Computed values

- α-cristobalite SiO2(101) with 4.9 single silanols per nm², reaction O-Zr(NMe2)3* + H2O + H2O → O-Zr(NMe2)2(OH)* + HNMe2 + H2O (co-reactant's ligand exchange; following O-H* + Zr(NMe2)4 → O-Zr(NMe2)3* + HNMe2; the grafted Zr is bonded to one O and one OH of the surface), 1.63 nm² cell: r²SCAN+rVV10 zero-point correction to the activation barrier (from the adsorbed state) -0.14 eV, zero-point correction to the transition-state energy (relative to the separated reactants) 0.08 eV, zero-point correction to the co-adsorption energy of both molecules before reaction 0.22 eV, zero-point correction to the reaction energy (from the separated reactants to the separated products) 0.10 eV
- Si(100)-(2×1), with one OH and one H on each dimer, and every OH on the same side of the row, etch step (*Si)2(*SiH)Si(OH) + HF(g) + H2O(g) → (*Si)(*SiH)SiF(OH) + *SiH + H2O(g) (HF breaking the Si-Si back bond, with H2O as the proton's relay), 1.18 nm² cell: r²SCAN+rVV10 zero-point correction to the activation barrier (from the adsorbed state) -0.05 eV, zero-point correction to the transition-state energy (relative to the separated reactants) 0.14 eV, zero-point correction to the co-adsorption energy of both molecules before reaction 0.19 eV, zero-point correction to the reaction energy (from the separated reactants to the separated products) 0.04 eV
- amorphous Si<sub>3</sub>N<sub>4</sub> with F and NH surface densities of 4.3 and 4.3 nm⁻², respectively, etch step (*N)2SiF2 + HCl(g) → (*N)SiClF2 + *NH (HCl breaking the Si-N back bond; once the site has reacted with 1 HF), Si center, neighbors before reaction F (1.58 Å), F (1.58 Å), N (1.72 Å) and N (1.74 Å), scission of the 1.72 Å bond, 1.16 nm² cell: r²SCAN+rVV10 (remark: one patch of a glass that a learned potential made; one site of one small amorphous model; the surface is metastable, as it has a lower form) zero-point correction to the activation barrier (from the adsorbed state) 0.03 eV, zero-point correction to the transition-state energy (relative to the separated reactants) 0.08 eV, zero-point correction to the adsorption energy before reaction 0.05 eV
- clean silicon (001) 2×1 surface with one germanium atom in the nearest like top-layer site not bonded to the site, reaction SiH4(g) → SiH3* + H* (dissociative adsorption) at the two atoms of one dimer (bare Si and bare Si), periodic surface cell, 2.36 nm²: r²SCAN+rVV10 zero-point correction to the activation barrier (from the adsorbed state) -0.02 eV, zero-point correction to the transition-state energy (relative to the separated reactants) 0.02 eV, zero-point correction to the adsorption energy before reaction 0.04 eV, zero-point correction to the reaction energy (from the separated reactants to the product) 0.06 eV